Calculations on PbTiO3 perovskite ((001) film at +1% biaxial strain, space group Amm2) with HSE06 on r2SCAN+rVV10 geometries (remark: not checked against measurements) yield a calculated band gap of 3.2 eV.

Calculations on wurtzite AlN with 16.7% Y on the cation sublattice, the Y atoms filling neighboring basal planes in turn (stress-free, Al40Y8N48 cell) with HSE06 on r2SCAN+rVV10 geometries (remark: this method missed its lab check) yield a calculated band gap (counting any defect levels) of 4.0 eV.

Calculations on rock salt AlN with In on 50% of the cation sites (stress-free, one quasi-random Al24In24N48 cell) with HSE06 on r2SCAN+rVV10 geometries (remark: this method missed its lab check) yield a calculated band gap (counting any defect levels) of 2.8 eV.

Calculations on polar o-ZrO2 with 6.25% of the cations replaced by Ce ((111) film at -3% biaxial strain, one quasi-random Zr30Ce2O64 cell, uniform polarization reversal through the tetragonal structure) with HSE06 on r2SCAN+rVV10 geometries yield a calculated band gap (at the transition state) of 4.3 eV.

Calculations on TiO2:Be,F (α-PbO2 structure, 1 Be_Ti and 2 F_O per cell of 16 f.u.) (lowest arrangement found, stress-free, space group P1) with HSE06 on r2SCAN+rVV10 geometries (remark: not checked against measurements; the α-PbO2-type cell is partly reconstructed; the α-PbO2-type cell's phonons weren't tested) yield a calculated band gap of 4.3 eV.

With HSE06 on r2SCAN+rVV10 geometries, we obtain for Sc-doped wurtzite GaN with Sc on 33.3% of cation sites ((0001) film at -3% biaxial strain, one quasi-random Ga32Sc16N48 cell, lowest unconstrained path found for polarization reversal in 48 formula units) a calculated band gap (at the transition state) of 3.5 eV.

With HSE06 hybrid DFT, we obtain for Ni-doped m-HfO2 (P21/c), 9.38 cat% Ni, with 4.69% compensating O vacancies (stress-free, one quasi-random Hf29Ni3O61 cell) (remark: not checked against measurements; an electronic state is unsure) a calculated band gap (counting any defect levels) of 4.3 eV.

Calculations on tetragonal P42/nmc Hf0.5Zr0.5O2 with Gd substituting 6.25% of the cation sites and charge-compensating vacancies on 1.56% of the O sites (clamped to the polar phase's (001) plane at -3% biaxial strain, in its own lowest orientation, one quasi-random Hf15Zr15Gd2O63 cell) with r2SCAN meta-GGA (remark: not checked against measurements; 4f levels left out) yield a calculated band gap (counting any defect levels) of 4.6 eV.